Simulation summary

With r²SCAN, we obtain for MgAs$_{4}$ in P4$_{1}$2$_{1}$2 a 1D u$_{rms}$(Mg) at 0 K of 0.065 angstrom and a 1D u$_{rms}$(As) at 0 K of 0.042 angstrom.
With r2SCAN + spin-orbit coupling, we obtain for TlInS$_{2}$ in R$\bar{3}$m (remark: The undoped crystal's own electrons and holes change the coefficient by 10 μV/K or more up to 10¹⁸ per cm³ at 900 K, and the second set's often at heavier doping and lower temperature too. Those values hang on the gap, and on giving electrons and holes the same relaxation time. r2SCAN usually makes a gap too narrow. HSE06 gives these bands a gap of 1.21 eV) an undoped thermopower at 600 K with ∇T along a of -590 μV/K, an undoped thermopower at 900 K with ∇T along a of -387 μV/K, an undoped thermopower at 600 K with ∇T along c of 108 μV/K and an undoped thermopower at 900 K with ∇T along c of 61 μV/K.
Calculations on Ag$_{2}$Mn$_{3}$S$_{6}$ in C2/m (300 K) with r²SCAN yield a 50% thermal conductivity accumulation frequency of 113 1/cm and a 90% thermal conductivity accumulation frequency of 255 1/cm.
Calculations on UCoGa$_{5}$ in P4/mmm with r²SCAN yield a 1D u$_{rms}$(U) at 298 K of 0.059 angstrom, a 1D u$_{rms}$(Co) at 298 K of 0.069 angstrom and a 1D u$_{rms}$(Ga) at 298 K of 0.086 angstrom.
With r²SCAN, we obtain for LaScS$_{3}$ in Pnma (300 K) a size of cubic forces relative to harmonic forces in per cent for classical thermal motion of 17, a percent 4-phonon contribution to τ⁻¹ of heat-carrying phonons of 9 and a percentage of κ$_{lat}$ carried by phonon coherences of 12.
Calculations on Mg$_{4}$Sb$_{2}$O in I4/mmm with HSE06 yield a high-frequency dielectric constant ε$_{∞}$ of 10.1, an optical index n of 3.17, a birefringence of 0.079, a reflectance in the transparent region below the gap of 0.271 and an electronic polarizability α$_{e}$ of 24.1 Å³ per formula unit.
Calculations on YAcO2Se in P4mm (at 600 K) with r²SCAN yield a κ$_{ph}$ of 6.4 W/mK, an isotopically pure κ$_{ph}$ of 6.4 W/mK, a κ$_{lat}$ (grain size 100 nm) of 4.2 W/mK, a lattice thermal diffusivity of 3.6 mm²/s, a constant-volume volumetric heat capacity ρc_v of 1.76 MJ/(m³ K) and a heat-capacity-weighted anharmonic phonon linewidth as a percentage of frequency of 3.0.
With r²SCAN, we obtain for Ti$_{2}$PbC in P6$_{3}$/mmc a computed E$_{g}$ (with SOC) of 0.00 eV.